When the Nb_In defect in rhombohedral ZnInGaO4 in R3m, No. 160 is calculated with r²SCAN with HSE06 band edges + a polaron self-interaction correction (remark: less sure for a partly filled d or f shell; the host's gap may be too narrow), the transition level ε(+2/+1) measured from the VBM is 2.54 eV and the transition level ε(+2/+1) measured down from the CBM is 0.48 eV. When N on O's site in amorphous In-Ga-Zn oxide (In:Ga:Zn = 3:1:2) (at an O site originally bonded to Ga at 1.88 Å, Zn at 1.98 Å, In at 2.11 Å, In at 2.27 Å) is calculated with DFT (r2SCAN) (remark: a learned potential made the glass; not checked against measurements, and a related check on crystals missed; one site in one model; may include the glass's own relaxation), the transition level ε(+1/−1) measured from the VBM is 0.30 eV. We ran HISS on C_Si-Zn_Si in c-Si (spin-polarized, total moment 2 μB at charge state 0 and 1 μB at charge state -1) (remark: the spin is unsure; this method missed its lab check) and found that its transition level ε(0/−1) measured from the VBM is 0.51 eV and its transition level ε(0/−1) measured down from the CBM is 0.92 eV. When the Si_Hf defect in monoclinic HfO2 (minimum-energy configuration at every charge state) is calculated with hybrid DFT (HSE06) (remark: not checked against measurements), the transition level ε(0/−1) measured from the VBM is 4.72 eV, the d(ET − EV)/dp, 0/-1 level is 26 meV/GPa and the rate of change with pressure of EC − ET for the (0/-1) level is -25 meV/GPa. When indium-site erbium in ordered In₀.₁₂₅Al₀.₈₇₅N in Cm, no. 8 (ordered alloy) is calculated with DD-RSH-CAM (remark: a charge may not be stable; 4f levels left out), the transition level ε(+2/+1) measured from the VBM is 0.02 eV and the transition level ε(+2/+1) measured down from the CBM is 5.21 eV. We ran DFT (r2SCAN) on interstitial Ir in α-quartz SiO2 in P3221 (in its lowest form at each charge) (remark: not checked against measurements) and found that its transition level ε(+2/+1) measured from the VBM is 1.67 eV, its d(ET − EV)/dp, +2/+1 level is 54 meV/GPa and its rate of change with pressure of EC − ET for the (+2/+1) level is 39 meV/GPa. We ran r²SCAN+rVV10 with spin–orbit coupling on Rh-for-Mo substitution in a freestanding 2H-phase MoTe2 monolayer (remark: such values missed their lab check) and found that its transition level ε(0/−1) measured from the VBM is 0.83 eV, its transition level ε(0/−1) measured down from the CBM is 0.20 eV and its ε(0/-1) − E_vac is -4.11 eV. When As on Zr's site in HfZrO4 in P-1 (an ordered alloy) is calculated with G₀W₀@r²SCAN + r²SCAN relaxation energies (remark: the host's gap may be too narrow; not converged with the cell's size; not checked against measurements), the transition level ε(+1/−1) measured from the VBM is 2.31 eV. We ran r²SCAN with HSE06 band edges on interstitial Pt in anatase TiO2 in I41/amd (remark: a lower state may be missing; spin-orbit coupling matters here, and is left out; less sure for a partly filled d or f shell; an unsure finite-size correction; the host's gap is unsure) and found that its transition level ε(+4/+2) measured from the VBM is 1.81 eV and its transition level ε(+4/+2) measured down from the CBM is 1.82 eV. When the Sb_In defect in zinc-blende InP is calculated with G₀W₀@r²SCAN + r²SCAN+rVV10 relaxation energies (remark: not converged with the cell's size; not checked against measurements), the transition level ε(+2/+1) measured from the VBM is 0.81 eV and the transition level ε(+1/0) measured from the VBM is 1.18 eV. When Zr on Al's site in α-Al2O3 in R-3c (in its lowest form at each charge) is calculated with hybrid DFT (HSE06) (remark: not checked against measurements), the transition level ε(0/−1) measured from the VBM is 7.38 eV, the d(ET − EV)/dp, 0/-1 level is 16 meV/GPa and the rate of change with pressure of EC − ET for the (0/-1) level is 35 meV/GPa. We ran hybrid DFT (HSE06) on the Y_Ba defect in tetragonal perovskite BaTiO3 (remark: the perfect host is probably unstable at 0 K; the host's gap is unsure; this method missed its lab check) and found that its transition level ε(+1/0) measured from the VBM is 3.33 eV and its transition level ε(+1/0) measured down from the CBM is 0.04 eV.